Simulation summary

[PBEsol] α-cristobalite SiO2(101) with 4.9 single silanols per nm², band of the O-H stretch of OH bonded to Si (one mode per cell) at the reacting site before the step O-SiMe3* + SiH2(NEt2)2 → O-SiH2(NEt2)* + SiMe3(NEt2) (earlier: SiMe3(NMe2) binds at O-H and loses NMe2 as HNMe2), 1.6 nm² cell: d_avg of the bonds involved in the stretching mode = 0.975 Å